optB86b-vdW on r2SCAN geometries run on pentatitanium trisilicide (Ti5Si3) (No. 193), rhodium on the titanium site (Rh_Ti), lowest-energy inequivalent site, rich limits bounded by the elemental phases or spontaneous vacancy formation, competing compounds not considered (remark: not checked against measurements) finished: dissolution energy of Rh from bulk Rh (Ti-rich) = 0.06 eV, dissolution energy of Rh from bulk Rh (Si-rich) = -1.18 eV
ωB97M-V//ωB97X-D3(BJ) run on gas-phase dissociative ionization e⁻ + Ni(NMe2) → Ni + NMe2⁺ (rearranged) + 2 e⁻ (remark: not checked against measurements; the double hybrid and the other functionals disagree) finished: Eth (thermochemical, 0 K) = 8.00 eV
B2GP-PLYP-D3(BJ)//ωB97X-D3(BJ) run on gas-phase dissociation BCl2(iPr-amd) → BCl2 + iPr-amd, iPr-amd: N,N'-diisopropylacetamidinato (remark: not checked against measurements) finished: bond cleavage energy at 0 K = 5.48 eV
PBE0-D3(BJ)//ωB97X-D3(BJ) run on gas-phase ion-pair formation e⁻ + BH(iPr)2 → BH(iPr)⁺ (rearranged) + iPr⁻ + e⁻ (remark: not checked against measurements) finished: Eth (thermochemical, 0 K) = 11.00 eV